crystal; symmetry; system; functional; mean atomic volume [Å³ per atom]
ScMn₂AlC; P4/mmm, No. 123; collinear AFM, moments changing sign from one (001) plane to the next; DFT-LDA; 12.2